Computed values

tetragonal IrTi2Ge2(100) (P4/mnc, no. 128), d_slab = 12.8 Å | HSE03 (remark: doubtful: it includes the strain energy of another functional's geometry) | surface energy: 1.57 J/m²
monoclinic CdAuKS2(010) (P2/c, no. 13), d_slab = 16.0 Å | GGA-PBEsol | surface energy: 0.47 J/m²